Calculations on the surface reaction MoCl₄_ads → MoCl₃_ads + Cl_ads on Mo(110) with 5.3 × 10¹⁴ cm⁻² of preadsorbed H (periodic surface cell of 1.12 square nanometres) with harmonic transition-state theory on r2SCAN+rVV10//rev-vdW-DF2 (remark: the same calculation in rev-vdW-DF2 missed its lab check on clean surfaces' barriers; the barrier may be too low, as DFT didn't follow the whole path; may be too fast, as any rise to the separated fragments isn't counted) yield a log10(reaction probability per collision from the gas) at 300 °C, site blocking by the layer ignored of 0.0.